## KLi2BP2 (I4/mmm)
DFT (PBEsol) results
bulk modulus K: 31 GPa

## In₅P₂As₃ (I4̄m2, #119)
DFT (PBEsol) results
bulk modulus K: 59 GPa